Simulation summary

LaYZn2As2O2 [P4mm] was studied in r2SCAN shifted to the HSE06 gap, where its no(589 nm) equals 3.39 and its nc(589 nm) equals 3.09.
Within r2SCAN+U shifted to the HSE06 gap, the cesium barium manganese oxide CsBaMnO4 [Pnma] is found to have a refractive index at 589 nm for light polarized along a of 1.97, a RI at 589 nm (along b) of 1.98 and a nc(589 nm) of 1.97.
ZnH2SBr2 [Cmc21] was studied in r2SCAN+rVV10 shifted to the HSE06 gap, where its refractive index at 589 nm for light polarized along a equals 1.94, its RI at 589 nm (along b) equals 1.98 and its nc(589 nm) equals 1.87.
Within r2SCAN shifted to the HSE06 gap, the potassium thallium cadmium fluoride K2Tl2CdF6 [C2/m] is found to have a refractive index at 589 nm nearly normal to the ab plane of 1.68, a RI at 589 nm (along b) of 1.68 and a refractive index at 589 nm for light polarized at 10° to a of 1.71.
CaScSi3O8(OH) [P-1] was studied in r2SCAN shifted to the HSE06 gap, where its n at 589 nm along the indicatrix axis 25° from the crystallographic c axis equals 1.65, its refractive index at 589 nm for light polarized at 28° to a equals 1.67 and its refractive index at 589 nm in a direction 13° from the b axis equals 1.69.
C10H10CaO8S2 [P-1] was studied in r2SCAN+rVV10 shifted to the HSE06 gap, where its refractive index at 589 nm for light polarized at 9° to a equals 1.59, its n at 589 nm along the indicatrix axis 38° from the crystallographic c axis equals 1.85 and its refractive index at 589 nm in a direction 20° from the b axis equals 1.94.
NaBa3Sm3Si6O20 [Ama2] was studied in r2SCAN shifted to the HSE06 gap, where its refractive index at 589 nm for light polarized along a equals 1.69, its RI at 589 nm (along b) equals 1.70 and its nc(589 nm) equals 1.70.
Within r2SCAN shifted to the HSE06 gap, the barium platinum iridium oxide BaPtIrO6 [P312] is found to have a no(589 nm) of 4.04 and a nc(589 nm) of 1.75.
Within r2SCAN shifted to the HSE06 gap, BaGaB4O8(OH)·H2O [C2/c] is found to have a nc(589 nm) of 1.58, a RI at 589 nm (along b) of 1.60 and a refractive index along a* (λ = 589 nm) of 1.64.
Within r2SCAN shifted to the HSE06 gap, Rb3Ac(AsO4)2 [P-3m1] is found to have a no(589 nm) of 1.67 and a nc(589 nm) of 1.69.
C12H18N4O6U [P-1] was studied in r2SCAN+rVV10 shifted to the HSE06 gap, where its refractive index at 589 nm in a direction 15° from the b axis equals 1.61, its refractive index at 589 nm for light polarized at 40° to a equals 1.73 and its n at 589 nm along the indicatrix axis 51° from the crystallographic c axis equals 1.77.
RbTaTeO6 [Imma] was studied in r2SCAN shifted to the HSE06 gap, where its refractive index at 589 nm for light polarized along a equals 1.88, its RI at 589 nm (along b) equals 1.98 and its nc(589 nm) equals 1.92.
Within r2SCAN+rVV10 shifted to the HSE06 gap, the barium terbium telluride BaTb2Te4 [Pnma] is found to have a refractive index at 589 nm for light polarized along a of 3.12, a RI at 589 nm (along b) of 3.31 and a nc(589 nm) of 3.22.
Within r2SCAN+rVV10 shifted to the HSE06 gap, Ba2LuInSe5 [Cmc21] is found to have a refractive index at 589 nm for light polarized along a of 2.73, a RI at 589 nm (along b) of 2.68 and a nc(589 nm) of 2.71.
Pr2SbO5F [P21/c] was studied in r2SCAN shifted to the HSE06 gap, where its refractive index at 589 nm for light polarized at 12° to a equals 1.97, its RI at 589 nm (along b) equals 1.98 and its n at 589 nm along the indicatrix axis 44° from the crystallographic c axis equals 2.00.
Cu2MnSiS4 [Pmn21] was studied in r2SCAN shifted to the HSE06 gap, where its refractive index at 589 nm for light polarized along a equals 2.56, its RI at 589 nm (along b) equals 2.62 and its nc(589 nm) equals 2.65.